First-principles data

We ran r2SCAN+U on Cs3NiO3 (space group P2_1/c, no. 14) and found that its rigidity modulus is 11 GPa and its Young's modulus (Y) is 29 GPa.
We ran DFT (r2SCAN) on delafossite AlCuO2 (space group R-3m, no. 166) (temperature: 300, grain: 20) and found that its r2SCAN BTE lattice thermal conductivity along c at 300 K is 73.94 W m⁻¹ K⁻¹. In the lab, AlCuO2 (R-3m) shows a thermal conductivity of 3.5 W/(m K) (delafossite, 298 K, bulk material).
When Ag2MgGeTe4 (space group I-42m) (temperature: 300) is calculated with DFT (r2SCAN), the r2SCAN Boltzmann-transport lattice thermal conductivity κ_l along the best-conducting direction at 300 K is 1.23 W m⁻¹ K⁻¹, the direction-averaged phonon thermal conductivity of the isotopically pure crystal at 300 K from the Boltzmann transport equation with r2SCAN is 1.12 W m⁻¹ K⁻¹, the 4-phonon to total scattering rate ratio for heat-carrying modes (phonon BTE, r2SCAN, 300 K) is 26.4 %, the mean free path above which phonons carry half of the heat at 300 K (Boltzmann transport, r²SCAN) is 26.7 nm, the phononic thermal conductivity κ_ph parallel to the crystallographic a axis at 300 K from the BTE at the r2SCAN level is 1.23 W m⁻¹ K⁻¹ and the lattice contribution to the thermal conductivity along b at 300 K (Boltzmann transport, r2SCAN meta-GGA) is 1.23 W m⁻¹ K⁻¹.
We ran hybrid DFT (HSE06) on CsF14NO2W2 (space group Pa-3, no. 205) and found that its calculated bandgap is 5.71 eV.